DFT results

According to r2SCAN+rVV10, La8GaBi5 in I-4 has a total magnetic moment per atom of 0.26 μB/atom.